Simulation summary

| Crystal | Symmetry | System | Functional | Remark | Maximum zone-center phonon frequency (no LO-TO splitting) [cm-1] | experiment |
|---|---|---|---|---|---|---|
| In4N3As | P3m1, trigonal | -3.6% [0001] uniaxial strain, lateral dimensions fixed | SOGGA | doubtful: the k-mesh, or the interpolation on it, may be too coarse; without LO-TO splitting | 551 | - |
| SrZnGa | P6_3/mmc, hexagonal | - | PET-OMat-S (machine-learned potential) | without LO-TO splitting | 165 | - |
| Ti4WRu3 | P4/mmm, tetragonal | - | HSEsol | without LO-TO splitting | 395 | - |
| titanium(IV) oxide | Pna2_1, orthorhombic | ε_[010] = +1%, uniaxial | r2SCAN | without LO-TO splitting | 1009 | unstrained TiO2 (rutile, P42/mnm): highest zone-centre phonon 826 cm⁻¹ (single crystal, B2g mode) |